Calculations on orthorhombic Ir5Sc2B4 (Fmmm) with DFT (r2SCAN) yield a reflectance (450 nm) of 49 %, a reflectance (550 nm) of 52 %, a reflectance (633 nm) of 52 % and a reflectance (650 nm) of 51 %.